- LaYIn2O6 (P4/mmm): DFT (PBEsol) atomic volume 14 A^3/atom
- Ag3O2 (R-3m): r2SCAN meta-GGA bulk elastic modulus 45 GPa
- La2Pd4GeSb3 (P-4m2): HSE06 hybrid DFT computed electronic band gap 0.0 eV
- Nb2Mo5W5 (P2/c), +1% biaxial strain in the (001) plane: r2SCAN meta-GGA near-Fermi-level density of states (DOS, window half-width ≈ 0.4 eV) 0.465 states/eV per atom, total energy per atom referenced to zero strain 5.248 meV per atom, mean biaxial stress (tension positive) 5.216 GPa
- In5SnAsP2Te (P1): r2SCAN meta-GGA D_calc 5.270 g/cc, average nearest-neighbor distance 2.634 Å, a-axis lattice constant 6.235 Å, unit-cell parameter b 7.587 Å, unit cell dimension c 7.649 Å, ⟨d⟩ from the P site to its 4 NNs 2.581 Å
- Ba2Os3O8 (C2/m): r2SCAN meta-GGA ⟨d⟩ from the Os site to its 6 NNs 2.024 Å
- VMnAl2 (P4/mmm): r2SCAN meta-GGA (remark: doubtful) Debye temperature from elastic wave velocities 585.3 K
- GaB5N3As3 (Cm): r2SCAN meta-GGA atomic volume 12 A^3/atom
- MgZn7O8 (Cm), +1.6% biaxial strain in the (100) plane, other dimensions held: rigid-ion Morse (force field) total energy per atom referenced to zero strain 5.913 meV per atom, mean biaxial stress (tension positive) 4.869 GPa
- MgV2ZrO6 (R3), no spin: HSE12 computed electronic band gap 1.1 eV
- ZnHgSeTe (P3m1): Stillinger-Weber (force field) bulk elastic modulus 52 GPa
- GaMnIr2 (P4/mmm), spins 120° spiral: DFT (PBEsol) magnetic moment 0.0 μB/atom
- Sn2S3Se (Fmm2), at 12 GPa: HSEsol computed electronic band gap 0.0 eV
- Ni3Te4 (C2/m), at 4.5 GPa: r2SCAN meta-GGA near-Fermi-level density of states (DOS, window half-width ≈ 0.2 eV) 0.534 states/eV per atom
- C2H3P (Cmc21), at 4.5 GPa: rVV10 softest optical mode frequency at q = 0 (negative if unstable) 112.9 cm^-1
- MgZrO3 (P4mm), on the lattice of MgTiO3: MS2 (remark: doubtful) hole effective mass mh* harmonically averaged over directions 1.332 m0
- HfZr2Se6 (P-31c): PET-MAD-S 1.6+D3(BJ) (machine-learned potential) atomic volume 25 A^3/atom
- cubic perovskite CsMnCl3, -3% biaxial strain in the (001) plane: DFT (PBEsol) maximum site-projected spin moment 4.269 μB, magnetocrystalline anisotropy energy (positive for an easy axis) 0.005 meV per atom, magnetocrystalline anisotropy energy per unit volume (positive values favor an easy axis) 0.035 MJ/m³, orbital moment of the most magnetic element 0.006 μB, total energy per atom referenced to zero strain 11.61 meV per atom, mean biaxial stress (tension positive) -2.548 GPa
- Y4Ir7Pb6 (Im-3m): r2SCAN meta-GGA bulk elastic modulus 139 GPa
- In6O (R-3m): MACE-MPA-0 (machine-learned potential) atomic volume 33 A^3/atom
- beta′-TaRu: SCAN R at 589 nm 50.18 %, refractive index n (λ = 589 nm) 3.938, absorption index k at 589 nm 2.689, refractive index n (λ = 193 nm) 1.858, absorption index k at 193 nm 3.278
- A15 V3Au, +0.75% biaxial strain in the (111) plane: HSE06 hybrid DFT computed electronic band gap 0.0 eV; vs experiment: unstrained V3Au (A15, Pm-3n): band gap 0 eV (a metal, no gap)
- hexagonal Pd2Ge: HSE06 hybrid DFT near-Fermi-level density of states (DOS, window half-width ≈ 0.2 eV) 0.169 states/eV per atom
- Rh4AuIn3 (P4/mmm): BEEF-vdW atomic volume 17 A^3/atom